Simulation summary

We ran r2SCAN+U on CuNbO3 (#12) and found that its density is 4.94 g cm⁻³ and its energy relative to competing phases is 23 meV/atom. We ran r²SCAN on Zr3PtC (#63) and found that its density is 9.02 g cm⁻³, its energy relative to competing phases is -16 meV/atom, its cohesive energy of the solid is 7.02 eV/atom and its density of states at the Fermi level is 0.52 per eV per atom. When Al2SiS (I-42d) is calculated with r²SCAN, the density is 2.20 g cm⁻³, the energy relative to competing phases is 78 meV/atom and the cohesive energy of the solid is 4.14 eV/atom. When CuVO(SeO3)2 (#14) is calculated with r2SCAN+U, the density is 4.26 g cm⁻³ and the energy relative to competing phases is 3 meV/atom. Experiment gives BaTa2O6 (hexagonal, P6/mmm) a density of 7.65 g/cm³ (experimental density). When BaTa2O6 (#162) is calculated with r²SCAN, the density is 7.02 g cm⁻³, the energy relative to competing phases is 17 meV/atom and the cohesive energy of the solid is 7.15 eV/atom. When SrGe2O5 (#64) is calculated with r²SCAN, the density is 5.68 g cm⁻³, the energy relative to competing phases is 19 meV/atom and the cohesive energy of the solid is 5.21 eV/atom. When CuAg8 (I4/mmm) is calculated with r²SCAN, the density is 10.26 g cm⁻³, the energy relative to competing phases is 30 meV/atom, the cohesive energy of the solid is 2.95 eV/atom and the density of states at the Fermi level is 0.25 per eV per atom. When FeTa4S8 (#194) is calculated with r2SCAN+rVV10, the density is 7.43 g cm⁻³, the energy relative to competing phases is -10 meV/atom, the cohesive energy of the solid is 6.03 eV/atom and the density of states at the Fermi level is 0.37 per eV per atom. We ran r²SCAN on MgPd2Sn2 (Pmmn) and found that its density is 8.01 g cm⁻³, its energy relative to competing phases is -5 meV/atom, its cohesive energy of the solid is 3.84 eV/atom and its density of states at the Fermi level is 0.29 per eV per atom. We ran r²SCAN on Ga4GeSb2Te (#82) and found that its density is 5.42 g cm⁻³, its energy relative to competing phases is 5 meV/atom and its cohesive energy of the solid is 3.06 eV/atom. We ran r2SCAN+rVV10 on LiTa2Se4 (Pnnm) and found that its density is 8.12 g cm⁻³, its energy relative to competing phases is -4 meV/atom, its cohesive energy of the solid is 5.25 eV/atom and its density of states at the Fermi level is 0.40 per eV per atom. We ran GGA-PBEsol on Ta2Ru (I4/mmm) and found that its density is 15.82 g cm⁻³, its energy relative to competing phases is 18 meV/atom and its density of states at the Fermi level is 0.97 per eV per atom. We ran GGA-PBEsol on Ag2ZnSnTe3Se (#8) and found that its density is 6.02 g cm⁻³, its energy relative to competing phases is 85 meV/atom and its density of states at the Fermi level is 0.06 per eV per atom. We ran r2SCAN+rVV10 on SbAsTe3 (#12) and found that its density is 6.12 g cm⁻³, its energy relative to competing phases is 16 meV/atom and its cohesive energy of the solid is 2.73 eV/atom. We ran r²SCAN on Ni2PdSi4 (#166) and found that its density is 5.88 g cm⁻³, its energy relative to competing phases is 22 meV/atom, its cohesive energy of the solid is 4.99 eV/atom and its density of states at the Fermi level is 0.24 per eV per atom. We ran r²SCAN on HoIrSi3 (#107) and found that its density is 8.69 g cm⁻³, its energy relative to competing phases is 15 meV/atom and its density of states at the Fermi level is 0.24 per eV per atom. We ran r2SCAN+rVV10 on KNaPtTe2 (#36) and found that its density is 5.78 g cm⁻³, its energy relative to competing phases is 19 meV/atom and its cohesive energy of the solid is 3.49 eV/atom. When Ca2VO4 (I4/mmm) is calculated with r²SCAN, the density is 3.92 g cm⁻³, the energy relative to competing phases is 17 meV/atom, the cohesive energy of the solid is 5.94 eV/atom and the density of states at the Fermi level is 0.24 per eV per atom. We ran r²SCAN on Sc6InS3 (P21/m) and found that its density is 3.86 g cm⁻³, its energy relative to competing phases is 94 meV/atom, its cohesive energy of the solid is 4.88 eV/atom and its density of states at the Fermi level is 0.57 per eV per atom. We ran r²SCAN on PrAgSb2 (P4/nmm) and found that its density is 7.79 g cm⁻³ and its density of states at the Fermi level is 0.18 per eV per atom. We ran r²SCAN on YGaTeO6 (#163) and found that its density is 5.76 g cm⁻³, its energy relative to competing phases is -17 meV/atom and its cohesive energy of the solid is 5.16 eV/atom. We ran r²SCAN on PuNi2Ge2 (#129) and found that its density is 10.50 g cm⁻³, its energy relative to competing phases is -37 meV/atom, its cohesive energy of the solid is 4.66 eV/atom and its density of states at the Fermi level is 0.80 per eV per atom. When Rb2K12Se7 (#174) is calculated with r²SCAN, the density is 2.65 g cm⁻³, the energy relative to competing phases is 34 meV/atom and the cohesive energy of the solid is 2.66 eV/atom. When In6Se7 (#11) is calculated with r2SCAN+rVV10, the density is 6.16 g cm⁻³, the energy relative to competing phases is 16 meV/atom, the cohesive energy of the solid is 3.32 eV/atom and the density of states at the Fermi level is 0.00 per eV per atom. We ran r²SCAN on KPd2Se3 (R-3m) and found that its density is 5.31 g cm⁻³, its energy relative to competing phases is -11 meV/atom and its cohesive energy of the solid is 3.47 eV/atom. When ZrNb2C2 (#71) is calculated with r²SCAN, the density is 7.06 g cm⁻³, the energy relative to competing phases is 13 meV/atom, the cohesive energy of the solid is 7.49 eV/atom and the density of states at the Fermi level is 0.29 per eV per atom. We ran r²SCAN on ScHf3O (#221) and found that its density is 10.79 g cm⁻³, its energy relative to competing phases is 239 meV/atom, its cohesive energy of the solid is 6.24 eV/atom and its density of states at the Fermi level is 1.06 per eV per atom. When ZrTa3C4 (I4/mmm) is calculated with r²SCAN, the density is 12.30 g cm⁻³, the energy relative to competing phases is 16 meV/atom, the cohesive energy of the solid is 8.25 eV/atom and the density of states at the Fermi level is 0.29 per eV per atom. We ran r²SCAN on AgGaTeS (#24) and found that its density is 5.44 g cm⁻³, its energy relative to competing phases is 36 meV/atom and its cohesive energy of the solid is 3.18 eV/atom. We ran r2SCAN+rVV10 on Zn2Sn2Sb3As (#5) and found that its density is 5.70 g cm⁻³, its energy relative to competing phases is 11 meV/atom and its cohesive energy of the solid is 2.83 eV/atom. We ran r2SCAN+rVV10 on Bi4As2S3 (#164) and found that its density is 7.37 g cm⁻³, its energy relative to competing phases is 39 meV/atom, its cohesive energy of the solid is 3.07 eV/atom and its density of states at the Fermi level is 0.07 per eV per atom. When Zr4Al2S (I-42d) is calculated with r²SCAN, the density is 5.43 g cm⁻³, the energy relative to competing phases is 167 meV/atom, the cohesive energy of the solid is 5.41 eV/atom and the density of states at the Fermi level is 0.63 per eV per atom.